Simulation summary

one added water molecule (whole or as two hydroxyls) in amorphous Ga2O3, at a site beside a void where it rests at charge 0 as two hydroxyls, with O bonded to Ga at 1.90 Å, Ga at 1.92 Å, and O bonded to Ga at 1.87 Å, Ga at 2.25 Å
functional: HSE06 (relaxed in HSE06)
remark: a learned potential made the glass; not checked against measurements, and a related check on crystals missed; one site in one model
energy of the dissociated state (two OH groups) relative to the molecular state: -0.27 eV